1. aqueous-phase scission of the silicon–nitrogen bond in Si(NH2)3-N(CH3)SiH3 (a molecular model for SiCN) by H3PO4, associative pathway, 3 additional explicit waters, etchant concentration 1 mol/L: r2SCAN-D4/SMD//B3LYP-D4 (remark: this method missed its lab check; the change with temperature is unreliable; probably overstates the barrier, as another protonated group would leave first; ωB97M-V's Si-N barriers are far below those from measured etch rates) log10 of the Eyring rate per bond in s⁻¹ (80 °C, 1 mol/L of etchant) 7.5, log10 of the Eyring rate per bond in s⁻¹ (160 °C, 1 mol/L of etchant) 8.4
2. aqueous cleavage of the Si-O bond of Si(OH)F2-OSiH3 (a cluster model of SiO2) by water (helped by NH4⁺), associative pathway, 3 additional explicit waters, etchant concentration 1 mol/L: r2SCAN-D4/SMD//B3LYP-D4 (remark: this method missed its lab check; the change with temperature is unreliable) log10 of the Eyring rate per bond in s⁻¹ (80 °C, 1 mol/L of etchant) 4.6
3. Si–Si bond-breaking reaction between OH⁻ and SiH2(OH)-Si(GeH3)3, a cluster model for SiGe, in water, associative pathway, 3 additional explicit waters, etchant concentration 1 mol/L: PBE0-D3(BJ)/SMD//B3LYP-D4 (remark: this method missed its lab check; the change with temperature is unreliable) log10 of the Eyring rate per bond in s⁻¹ (80 °C, 1 mol/L of etchant) 4.0
4. Si–Ge bond cleavage in SiH2(GeH3)-GeH3 (a cluster model of SiGe) by HF2⁻ in aqueous solution, associative pathway, 3 additional explicit waters, etchant concentration 1 mol/L: DLPNO-CCSD(T)/CBS//B3LYP-D4 plus ωB97M-V/SMD solvation (remark: this method missed its lab check; the change with temperature is unreliable; rough, as its top isn't a saddle; ωB97M-V's barriers for Ge and SiGe are far above those from measured etch rates) log10 of the Eyring rate per bond in s⁻¹ (80 °C, 1 mol/L of etchant) -1.9
5. reaction of TiF3–OTi(OH)3 (model compound for TiO2) with HF and the H3O⁺ ion that cleaves the Ti–O linkage in water, via initial addition of the incoming ligand to the metal, 1 M etchant as a preformed complex, 3 added explicit waters: r2SCAN-D4/SMD//B3LYP-D4 (remark: this method missed its lab check; the change with temperature is unreliable; the metal has fewer neighbors than in many solids, so may react far more easily than its film; the metal may hold too few waters; ωB97M-V's barriers on metals are below measured ones; forms with a further bridge, which can be much lower, were left out) log10 of the Eyring rate per bond in s⁻¹ (80 °C, 1 mol/L of preassociated etchant) 5.5
6. Ge–Si bond cleavage in GeHF2-SiH3 (a cluster model of SiGe) by F⁻ in aqueous solution, associative pathway, 3 additional explicit waters, etchant concentration 1 mol/L: r2SCAN-D4/SMD//B3LYP-D4 (remark: this method missed its lab check; the change with temperature is unreliable; B3LYP-D4 and ωB97M-V disagree, so the saddle may be misplaced; ωB97M-V's barriers for Ge and SiGe are far above those from measured etch rates) log10 of the Eyring rate per bond in s⁻¹ (80 °C, 1 mol/L of etchant) -8.9
7. aqueous cleavage of the Si-O bond of Si(OSiH3)2(CH3)-OSiH3 (a cluster model of a low-k organosilicate) by H2O2 (keeping its O-O bond), associative pathway, 3 additional explicit waters, etchant concentration 1 mol/L: LC-ωPBE-D3(BJ)/SMD//B3LYP-D4 (remark: this method missed its lab check; the change with temperature is unreliable) log10 of the Eyring rate per bond in s⁻¹ (80 °C, 1 mol/L of etchant) -5.7
8. Si-C bond breaking by acid hydrolysis (H3O⁺, aqueous) in the SiF3-CH3 cluster model of a low-dielectric-constant organosilicate, associative pathway, 3 additional explicit waters, etchant concentration 1 mol/L: PBE0-D3(BJ)/SMD//B3LYP-D4 (remark: this method missed its lab check; the change with temperature is unreliable; probably too high, as the hydronium must stay beside the bond) log10 of the Eyring rate per bond in s⁻¹ (80 °C, 1 mol/L of etchant) -15.2, log10 of the Eyring rate per bond in s⁻¹ (160 °C, 1 mol/L of etchant) -12.0
9. the aqueous cleavage of the Si-N bond of Si(OH)-NH at a corner of the cage Si4(NH)6, whose other corners bear H (a cluster model of silicon nitride) by HF2⁻, 3 further explicit waters, etchant at 1 mol/L, direct path with no adduct: r2SCAN-D4/SMD//B3LYP-D4 (remark: this method missed its lab check; the change with temperature is unreliable; ωB97M-V's Si-N barriers are far below those from measured etch rates) log10 of the Eyring rate per bond in s⁻¹ (80 °C, 1 mol/L of etchant) 7.1
10. aqueous-phase scission of the germanium–sulfur bond in GeH2(OH)-SGeH3 (a molecular model for GeS2) by H3PO4, microsolvated by 3 additional H2O, c(etchant) = 1 mol/L, direct path without an adduct: r2SCAN-D4/SMD//B3LYP-D4 (remark: this method missed its lab check; the change with temperature is unreliable) log10 of the Eyring rate per bond in s⁻¹ (80 °C, 1 mol/L of etchant) 1.0, log10 of the Eyring rate per bond in s⁻¹ (160 °C, 1 mol/L of etchant) 1.3
11. aqueous cleavage of the Si-O bond of Si(CH3)3-OSiH3 (a cluster model of a low-k organosilicate) by water (helped by acetic acid), microsolvated by 3 additional H2O, c(etchant) = 1 mol/L, direct path without an adduct: LC-ωPBE-D3(BJ)/SMD//B3LYP-D4 (remark: this method missed its lab check; the change with temperature is unreliable) log10 of the Eyring rate per bond in s⁻¹ (80 °C, 1 mol/L of etchant) -3.6
12. aqueous oxidation of the Si-C bond of SiF3-CH3 (a cluster model of a low-k organosilicate) by H2O2 with F⁻, 3 more explicit waters, c(etchant) = 1 mol/L, etchant preassembled, oxidation in multiple steps: LC-ωPBE-D3(BJ)/SMD//B3LYP-D4 (remark: this method missed its lab check; the change with temperature is unreliable) log10 of the Eyring rate per bond in s⁻¹ (80 °C, 1 mol/L of preassociated etchant) -11.3
13. H3O⁺-assisted hydrolysis of TaO(OH)2–OTaO(OH)2 (a cluster mimicking Ta2O5) at the Ta–O bond in water, 6 extra explicit H2O, [etchant] = 1 M, hydrolysis pathway: PBE0-D3(BJ)/SMD//B3LYP-D4 (remark: this method missed its lab check; the change with temperature is unreliable; the metal has fewer neighbors than in many solids, so may react far more easily than its film; the metal may hold too few waters; ωB97M-V's barriers on metals are below measured ones; forms with a further bridge, which can be much lower, were left out) log10 of the Eyring rate per bond in s⁻¹ (80 °C, 1 mol/L of etchant) 0.0, log10 of the Eyring rate per bond in s⁻¹ (160 °C, 1 mol/L of etchant) 2.2
14. aqueous cleavage of the Sb-O bond of Sb(OH)2-OSb(OH)2 (a cluster model of the native oxide of a III-V compound of Sb) by water, +3 explicit H2O, pure H2O, associative: LC-ωPBE-D3(BJ)/SMD//B3LYP-D4 (remark: this method missed its lab check; the change with temperature is unreliable) log10 of the Eyring rate per bond in s⁻¹ (80 °C, in pure water) 0.5, log10 of the Eyring rate per bond in s⁻¹ (160 °C, in pure water) 1.0
15. In(OH)2(H2O)-OIn(OH)2(H2O) + NH2OH(aq) (In–O cleavage, attack via the etchant's O, In2O3 cluster model), microsolvated by 3 extra waters, 1 mol/L etchant, metal binds the entering ligand first: LC-ωPBE-D3(BJ)/SMD//B3LYP-D4 (remark: this method missed its lab check; the change with temperature is unreliable; the metal has fewer neighbors than in many solids, so may react far more easily than its film; the metal may hold too few waters; ωB97M-V's barriers on metals are below measured ones; forms with a further bridge, which can be much lower, were left out) log10 of the Eyring rate per bond in s⁻¹ (80 °C, 1 mol/L of etchant) 5.4
16. Si–Si bond-breaking reaction between OH⁻ and SiH2(OH)-Si(SiH3)2GeH3, a cluster model for SiGe, in water, associative pathway, 3 additional explicit waters, etchant concentration 1 mol/L: LC-ωPBE-D3(BJ)/SMD//B3LYP-D4 (remark: this method missed its lab check; the change with temperature is unreliable) log10 of the Eyring rate per bond in s⁻¹ (80 °C, 1 mol/L of etchant) 3.8
17. the aqueous cleavage of the Al-O bond of Al(OH)F(H2O)-OAl(OH)2(H2O) (a cluster model of Al2O3) by HF, 3 further explicit waters, etchant at 1 mol/L, a path on which the metal first binds the new group: LC-ωPBE-D3(BJ)/SMD//B3LYP-D4 (remark: this method missed its lab check; the change with temperature is unreliable; the metal has fewer neighbors than in many solids, so may react far more easily than its film; the metal may hold too few waters; ωB97M-V's barriers on metals are below measured ones; forms with a further bridge, which can be much lower, were left out) log10 of the Eyring rate per bond in s⁻¹ (80 °C, 1 mol/L of etchant) 4.2
18. Si–O bond cleavage in Si(OSiH3)2(OH)-OSiH3 (SiO2 cluster model) by two HF molecules in aqueous solution, 3 more waters included explicitly, 1 mol dm⁻³ etchant with its components already associated, proceeds associatively: LC-ωPBE-D3(BJ)/SMD//B3LYP-D4 (remark: this method missed its lab check; the change with temperature is unreliable) log10 of the Eyring rate per bond in s⁻¹ (80 °C, 1 mol/L of preassociated etchant) 0.8
19. aqueous cleavage of the Si-O bond of SiF3-OPO(OH)2 (a cluster model of phosphosilicate glass) by water (helped by H3PO4), associative pathway, 3 additional explicit waters, etchant concentration 1 mol/L: r2SCAN-D4/SMD//B3LYP-D4 (remark: this method missed its lab check; the change with temperature is unreliable) log10 of the Eyring rate per bond in s⁻¹ (80 °C, 1 mol/L of etchant) 9.6, log10 of the Eyring rate per bond in s⁻¹ (160 °C, 1 mol/L of etchant) 10.2
20. silicon nitride wet-etch step in which water, aided by H3PO4, cleaves the Si-N bond of the model cluster Si(NH2)2F-NH2 in aqueous solution, associative pathway, 3 additional explicit waters, etchant concentration 1 mol/L: r2SCAN-D4/SMD//B3LYP-D4 (remark: this method missed its lab check; the change with temperature is unreliable; ωB97M-V's Si-N barriers are far below those from measured etch rates) log10 of the Eyring rate per bond in s⁻¹ (80 °C, 1 mol/L of etchant) -1.0, log10 of the Eyring rate per bond in s⁻¹ (160 °C, 1 mol/L of etchant) 1.5
21. aqueous cleavage of the Si-Si bond of Si(SiH3)(NH2)(OH)-SiH3 (a cluster model of silicon with nitrogen) by OH⁻, associative pathway, 3 additional explicit waters, etchant concentration 1 mol/L: LC-ωPBE-D3(BJ)/SMD//B3LYP-D4 (remark: this method missed its lab check; the change with temperature is unreliable) log10 of the Eyring rate per bond in s⁻¹ (80 °C, 1 mol/L of etchant) 4.1
22. aqueous cleavage of the Si-N bond of Si(OH)3-NHSiH3 (a cluster model of silicon nitride) by HO2⁻ (keeping its O-O bond), associative pathway, 3 additional explicit waters, etchant concentration 1 mol/L: r2SCAN-D4/SMD//B3LYP-D4 (remark: this method missed its lab check; the change with temperature is unreliable; ωB97M-V's Si-N barriers are far below those from measured etch rates) log10 of the Eyring rate per bond in s⁻¹ (80 °C, 1 mol/L of etchant) 6.0
23. wet-etch step in which liquid water breaks the Si-H bond of the silicon model cluster Si(SiH3)3-H, +3 explicit H2O, pure H2O, associative: r2SCAN-D4/SMD//B3LYP-D4 (remark: this method missed its lab check; the change with temperature is unreliable) log10 of the Eyring rate per bond in s⁻¹ (80 °C, in pure water) -6.8, log10 of the Eyring rate per bond in s⁻¹ (160 °C, in pure water) -4.7
24. silicon nitride wet-etch step in which water, aided by HF, cleaves the Si-N bond of the model cluster Si(NH2)2F-NHSiH3 in aqueous solution, associative pathway, 3 additional explicit waters, etchant concentration 1 mol/L: PBE0-D3(BJ)/SMD//B3LYP-D4 (remark: this method missed its lab check; the change with temperature is unreliable; ωB97M-V's Si-N barriers are far below those from measured etch rates) log10 of the Eyring rate per bond in s⁻¹ (80 °C, 1 mol/L of etchant) 6.5